DFT results

PBEsol ΔSCF on r²SCAN+rVV10 geometries predicts that a W atom (bonded to O and 4 Cl, and to Si and Co of the surface) of intact adsorbed WOCl4 on CoSi2(111) without adsorbates, its outer trilayer consisting of one Co plane between two Si planes (coverage 0.91 per nm²) (remark: not checked against measurements; partly dissociated, with a bond stretched by over 18%; at best metastable, as a reacted form is lower; less sure for a transition metal in a compound) has a ΔBE(W 4f7/2) vs. W bonded to O and 4 Cl in WOCl4(g) (adsorbate-free surface work function added) of -4.92 eV. HSE06 ΔSCF on r²SCAN+rVV10 geometries predicts that a W atom (in F5W; bonded to 5 F, and to S of the surface) of the adsorbed product of the step S-H* + WF6 → S-WF5* + HF on germanium (100) surface (2×1) whose dimers each carry one hydrogen atom and one SH group, with all the groups on the same side of the row (coverage 0.78 per nm²) (remark: not checked against measurements; the product may have lower forms; less sure, as electrons probably drifted into a level that the hole pulls down; less sure for a transition metal in a compound) has a W 4f7/2 CLS relative to W coordinated to 6 F in an isolated WF6 molecule of -5.56 eV. r²SCAN ΔSCF on r²SCAN+rVV10 geometries predicts that a W atom (in F4W; bonded to 4 F, and to Rh of the surface) of the adsorbed product of the step WF5* → WF4* + F* (earlier: WF6 dissociates at its bond to F) on uncovered (111) face of rhodium (coverage 1.01 per nm²) (remark: not checked against measurements; the product may have lower forms; less sure for a transition metal in a compound) has a work-function-corrected W 4f7/2 binding energy shift vs. W with 6 bonded F neighbours in WF6 vapour (Φ of the adsorbate-free surface added) of -6.57 eV, a W 4f7/2 binding-energy shift excluding final-state relaxation, with the pre-adsorption surface work function added (reference: W bonded to 6 F in gas-phase WF6) of -2.50 eV and a final-state (FS) term of the W 4f7/2 CLS (ref. W bound to 6 F in WF6 gas, adsorbate-free surface WF added) of -4.07 eV. r²SCAN ΔSCF on r²SCAN+rVV10 geometries gives a W atom (in Cl3H3N2W; bonded to N and 3 Cl, and to N of the surface) of the adsorbed product of the step N-WCl4* + N2H4 → N-WCl3(NHNH2)* + HCl (earlier: WCl5 binds at N-H and loses Cl as HCl) on β-Si3N4 (0001) facet functionalized with NH2 at 6.0/nm² and NH at 6.0/nm² (coverage 0.67 per nm²) (remark: not checked against measurements; the product may have lower forms; about the mean of a spin-split line; less sure for a transition metal in a compound) a W 4f7/2 CLS relative to W coordinated to 6 F in an isolated WF6 molecule of -8.79 eV, a W 4f7/2 binding-energy shift excluding final-state relaxation, relative to W coordinated to 6 F in gaseous WF6 of -6.53 eV and a core-hole screening part of the W 4f7/2 CLS relative to W coordinated to 6 F in an isolated WF6 molecule of -2.26 eV.